Simulation summary

r2SCAN+rVV10 run on amorphous SiOC (9 at.% C, no H, modeled as Si42C10O64), reaction Si-O + H2O → Si-OH + H-O of one molecule with one Si-O bond, single site chosen for a low-energy TS and product: bond length 1.68 Å, Si under attack bound to 3 O and 1 C, departing O bound to 2 Si with a bond angle of 125° (remark: this method missed its lab check on reaction energies; the glass is a bond-switching model) finished: reaction energy relative to the gas-phase molecule and the pristine glass (negative = exothermic) = -1.61 eV